compound & case & functional & remark & log₁₀ of the uptake-rate ratio of TiN(100) to Al$_{2}$O$_{3}$ at 150 °C & log₁₀ of the uptake-rate ratio of TiN(100) to Al$_{2}$O$_{3}$ at 250 °C & log₁₀ of the uptake-rate ratio of TiN(100) to Al$_{2}$O$_{3}$ at 350 °C \\
\hline
bare TiN(100) versus amorphous Al2O3 with 7.2 OH per nm² & initial uptake of dicarbonyl(methylcyclopentadienyl)(nitrosyl)molybdenum after the inhibitor acetic acid (100 Pa; a full layer wherever it stays), precursor at 10 Pa & transition-state theory on r²SCAN+rVV10 (no better than guessing on published processes) & this method missed its lab check on sticking probabilities; first steps on ideal surfaces, not a film's selectivity; one patch of a glass that a learned potential made; the slab has a lower form; this approach missed its lab check on selectivity; uptake on Al2O3 is rough; uptake on TiN(100) is rough & -10.3 & -8.6 & -7.4 \\